{"formula": "amorphous InGaZnO4 of low density (4.75 g/cm³)", "case": "Ga atom (bonded to 4 O at 1.81 to 1.94 Å) (the lower in coupling of 2 such), defect-free, quenched sample 1", "xc": "DFT-r2SCAN", "remark": "such values missed their lab check; a learned potential made the glass; the sign means little, as η is near 1", "gallium-71 quadrupolar coupling C_Q [MHz]": -21.7, "quadrupolar asymmetry parameter η_Q": 0.96}
{"formula": "amorphous multicomponent oxide with In, Ga and Zn cations in a mole ratio of 10:1:1", "case": "Ga atom (bonded to 5 O at 1.89 to 2.15 Å), defect-free, melt-quenched sample 2", "xc": "HSE06 on r2SCAN geometries", "remark": "such values missed their lab check; a learned potential made the glass", "gallium-71 quadrupolar coupling C_Q [MHz]": 15.6}
{"formula": "TiN(111) + 1 ML O (next-layer N sites) + 1/3 ML H (on O)", "case": "Mo(CO)6 adsorbed, cell footprint 0.93 nm²", "xc": "r2SCAN+rVV10", "shortest distance from the molecule's O to the surface's H [Å]": 1.97, "Bader charge of the adsorbate [e]": 0.01}
{"formula": "Pt(001)/P4mm-PbZr0.5Ti0.5O3(001)/Pt(001) junction in short circuit", "case": "17 cation planes thick, ending in (Zr,Ti)O2, ordered alloy, fcc Pt strained to fit the film, abrupt single-domain model", "xc": "r2SCAN+rVV10", "remark": "not checked against measurements", "minor principal strain imposed on the electrode to fit the film (positive in tension) [%]": 1.3, "highest eigenvalue of the in-plane strain tensor of the electrode matched to the film (tension positive) [%]": 1.3}
{"formula": "the gas-phase reaction Al(CH3CH(CH2)CH3)3 → Al(CH3CH(CH2)CH3)2 + CH3CH(CH2)CH3", "xc": "a collision-limit estimate on PBE0-D3(BJ) with Lindemann falloff", "remark": "not checked against measurements", "lg(k_upper / s⁻¹) at 300 °C, 100 Pa of N2": -7.1}
{"formula": "CaHg3", "sg": "P63/mmc, #194", "case": "structure optimized with r2SCAN", "xc": "LAK + Boltzmann transport with a constant mean free path", "remark": "the same calculation in r2SCAN missed its lab check", "1/(e·abs(mean R_H)) at 295 K [×10²² cm⁻³]": 3.79, "Hall mobility per nanometre of carrier mean free path (T = 295 K) [cm2/V·s]": 1.36}
{"formula": "amorphous In-Zn mixed oxide with a molar In-to-Zn ratio of 1:3", "case": "In atom (neighbours O at 2.12, 2.12, 2.16, 2.25, 2.36 and 2.41 Å; nearest metal In at 3.33 Å; 2.87 Å from the defect) at interstitial H (charge 0; as H on metal; nearest metals Zn at 1.7 Å, Zn at 1.8 Å, Zn at 2.8 Å, Zn at 2.9 Å and In at 2.9 Å)", "xc": "HSE06 on r2SCAN geometries", "remark": "a learned potential made the glass; the structure isn't a minimum in HSE06; this form is never the stable one in HSE06", "integrated s spin density within the atom's PAW sphere [electrons]": -0.001, "atomic p spin population (PAW sphere) [electrons]": -0.002, "local d spin magnetization in the PAW sphere [electrons]": 0.000}
{"formula": "interstitial H near the interface of amorphous Al2O3 on amorphous InGaZn4O7", "case": "1.5 Å into the amorphous Al2O3 from interface 2, bonded to 1 O at charge +1, bonded to 2 Al at charge -1", "xc": "DFT-HSE06", "remark": "one site in one model; one charge is only metastable; its depth differs with its charge; this method missed its lab check", "defect level (+1/0) above E_V of a-InGaZn4O7 [eV]": 5.34, "(+1/0) charge transition level below the CBM of amorphous InGaZn4O7 [eV]": -2.87, "defect level (+1/0) above E_V of a-Al2O3 [eV]": 5.36, "(+1/0) charge transition level below the CBM of amorphous Al2O3 [eV]": 0.08, "defect level (+1/-1) above E_V of a-InGaZn4O7 [eV]": 3.42, "(+1/-1) charge transition level below the CBM of amorphous InGaZn4O7 [eV]": -0.95}
{"formula": "one Ga atom on free-standing monolayer h-BN with a four-atom hole (one N and its three neighbours) whose 6 rim atoms each carry one H", "xc": "RPBE on r2SCAN+rVV10 geometries", "remark": "the same calculation in r2SCAN+rVV10 missed its lab check", "E_ads at the most favorable site, referenced to the isolated atom, positive for binding [eV]": 0.07, "energy at the penetration transition state, referenced to the free atom [eV]": 1.17, "energy of the lowest-energy site referenced to the adatom on the pristine sheet [eV]": -0.15, "transition-state energy for passing through the sheet, relative to an adatom on the pristine sheet [eV]": 1.10}
{"formula": "wet chemical oxidation of the Ga-As bond in GaAs (cluster model GaCl2(H2O)-AsH2) by aqueous Br2", "case": "reactants plus 3 explicit H2O, etchant conc. 1 M, multistep oxidative route", "xc": "LC-ωPBE-D3(BJ)/SMD//B3LYP-D4", "remark": "this method missed its lab check; includes the metal's uptake of water; the metal may hold too few waters", "free energy of the product complex with respect to the isolated reactants at 25 °C [kJ/mol]": -207.7}
{"formula": "rutile-type TiO2 with 1 substitutional Zn on the Ti sublattice and 2 interstitial H per 8-formula-unit cell", "case": "most stable configuration found, cell and ions fully relaxed, Cm symmetry, ideal rutile axes (a ≤ b)", "xc": "r2SCAN+rVV10", "remark": "not checked against measurements; undoped rutile TiO2 comes out much too soft; includes local shifts around the defects", "avg. Ti polar shift ∥ a [Å]": 0.084, "mean Ti polar displacement along the b axis [Å]": 0.037, "mean polar off-centring of titanium along the c axis [Å]": 0.000, "ionic polarization calculated from formal charges [μC cm⁻²]": 13.6}
{"formula": "Y-doped m-Hf0.5Zr0.5O2 (P21/c), 6.25 cat% Y, with 1.56% compensating O vacancies", "case": "epitaxial constraint: polar phase (001), biaxial strain 0%, orientation of lowest energy for this phase, 1 SQS, Hf15Zr15Y2O63", "xc": "r2SCAN+rVV10", "remark": "not checked against measurements", "relative energy with respect to the ferroelectric Pca2_1 film [meV per formula unit]": -19.9}
{"formula": "CH3 adsorbed on the Co/Si termination of CoSi2(110)", "xc": "detailed balance with unit sticking on rev-vdW-DF2", "remark": "this method missed its lab check on binding energies", "base-10 logarithm of the desorption rate constant in s⁻¹ at 200 °C": -6.7, "base-10 logarithm of the desorption rate constant in s⁻¹ at 300 °C": -2.7, "base-10 logarithm of the desorption rate constant in s⁻¹ at 400 °C": 0.1}
{"formula": "one Cu atom on free-standing monolayer 1H-NbS2 with one S vacancy in the upper face", "xc": "rev-vdW-DF2", "remark": "not checked against measurements", "crossing barrier from the upper face to the lower face, with the landed adatom as initial state [eV]": 2.24, "energy barrier for penetration through the sheet from below, measured from the landing site [eV]": 2.16}
{"formula": "Al-doped rutile TiO2 with 2 Al replacing Ti and 1 O vacancy per 8 formula units", "case": "epitaxial (101) film at -1% biaxial strain, lowest in energy of the configurations tested, P1, referred to ideal rutile axes, mechanically clamped monodomain at 0 K", "xc": "r2SCAN+rVV10 with PBEsol's Born charges and ε∞", "remark": "this method missed its lab check; r2SCAN+rVV10 missed a lab check of how strain shifts anatase's soft mode; undoped rutile TiO2 comes out much too soft", "out-of-plane induced polarization at 1 MV/cm (softer sense) [μC cm⁻²]": 5.09, "energy-storage density W at 1 MV/cm normal to the film in the softer sense [J/cm³]": 2.53}
{"formula": "Au", "sg": "Fm-3m", "case": "jump of one solute Ir atom into a neighboring Au vacancy, 2.92 Å jump with fractional vector 0, 0.5, 0.5", "xc": "LAK + a wind-force scattering model", "remark": "the same calculation in r2SCAN missed its lab check; may depend on the cell's size", "wind effective valence times resistivity, K, with the current parallel to the atomic jump (negative sign for a wind force along the electron flow) [μΩ cm]": -427}